{"compound": "Al16Zn13", "space_group": "I-43m, #217", "method": "DFT-r2SCAN", "mean Bader basin volume (Zn) [Å³]": 17.4, "mean Bader basin volume (Al) [Å³]": 14.7}
{"compound": "AuMg2Pd9", "space_group": "P4/mmm, #123", "method": "DFT-r2SCAN", "volume [Å³ per atom]": 15.3}
{"compound": "IrPdSc2", "space_group": "P4/mmm, #123", "method": "DFT-r2SCAN", "unscreened plasma energy of free electrons [eV]": 5.86, "least unscreened plasma energy over polarisations [eV]": 4.90, "lowest plasmon [eV]": 11.42, "plasmonic quality −ε1/ε2 at 633 nm": 0.33, "sunlight absorbed by an opaque piece [%]": 40, "daylight through a 10 nm film [%]": 42}
{"compound": "HfSc2Zr", "space_group": "R3m, #160", "method": "DFT-r2SCAN", "reflectance (450 nm) [%]": 50, "reflectance (550 nm) [%]": 53, "reflectance (633 nm) [%]": 57, "reflectance (650 nm) [%]": 58}
{"compound": "Cu4Ge3SnY2", "space_group": "P-4m2, #115", "method": "DFT-r2SCAN", "volume [Å³ per atom]": 17.6}
{"compound": "CrFeTa2", "space_group": "Cmcm, #63", "method": "DFT-r2SCAN", "interband ε2 (3 eV)": 20, "interband ε2 (5 eV)": 13}
{"compound": "lithium hexafluorogermanate", "space_group": "P4_2/mnm, #136", "method": "r2SCAN shifted to the HSE06 gap", "onset of direct absorption at 1 per μm [eV]": 9.25, "theoretical onset above band gap [eV]": 0.44, "onset of direct absorption at 10 per μm [eV]": 9.65, "direct absorption at 589 nm [per μm]": 0.00, "efficiency of an ideal solar cell 0.5 μm thick by direct absorption [%]": 0.0}
{"compound": "NiCo3Te8", "space_group": "R-3m", "method": "r2SCAN+rVV10", "net moment [μB per atom]": 0.00}
{"compound": "Ir3Nb3Rh2", "space_group": "Pmmm, #47", "method": "DFT-r2SCAN", "interband ε2 (0.5 eV)": 71, "interband ε2 (0.75 eV)": 52, "interband ε2 (1 eV)": 40, "interband ε2 (1.25 eV)": 33, "interband ε2 (1.5 eV)": 38, "interband ε2 (2 eV)": 37}
{"compound": "Al3Au4Ca", "space_group": "P4/mmm, #123", "method": "DFT-r2SCAN", "mean Bader charge (Ca) [e]": 1.45, "mean Bader charge (Au) [e]": -1.43, "mean Bader charge (Al) [e]": 1.43}
{"compound": "NaFeCmWO6", "space_group": "P21", "method": "DFT-HSE06", "theoretical least direct gap [eV]": 2.40, "theoretical band gap with spin-orbit coupling [eV]": 2.32}
{"compound": "Ba2Au3Ga4Bi", "space_group": "P-4m2", "method": "DFT-r2SCAN", "volume [Å³ per atom]": 24.2}
{"compound": "RbSbSn", "space_group": "R3m, #160", "method": "r2SCAN+rVV10", "electrons per atom (filled shells, Rb 4p)": 6.0, "band centre from the valence band top (filled shells, Rb 4p) [eV]": -12.42, "electrons per atom (filled shells, Sn 5s)": 1.6, "band centre from the valence band top (filled shells, Sn 5s) [eV]": -6.87, "electrons per atom (filled shells, Sn 5p)": 2.6, "band centre from the valence band top (filled shells, Sn 5p) [eV]": -2.43}
{"compound": "STaV", "space_group": "P2_1/c, #14", "method": "DFT-r2SCAN", "mean Bader charge (Ta) [e]": 0.64, "mean Bader charge (V) [e]": 0.88, "mean Bader charge (S) [e]": -1.51}
{"compound": "Hf4N8Sc3", "space_group": "C2/m, #12", "method": "DFT-r2SCAN", "remark": "metallic, and in good metals electrons carry most of the heat", "electronic thermal conductivity by Wiedemann Franz at 300 K [W/(m K)]": 34, "bulk over shear modulus": 1.31, "longitudinal sound speed [km/s]": 7.12, "transverse sound speed [km/s]": 4.38, "mean sound speed [km/s]": 4.84, "Debye temperature [K]": 627, "minimum lattice thermal conductivity [W/(m K)]": 1.7}
{"compound": "Nb4O15Sr5", "space_group": "P-3c1, #165", "method": "DFT-r2SCAN", "bulk over shear modulus": 1.99, "longitudinal sound speed [km/s]": 6.37, "transverse sound speed [km/s]": 3.49, "mean sound speed [km/s]": 3.89, "Debye temperature [K]": 489, "minimum lattice thermal conductivity [W/(m K)]": 1.3}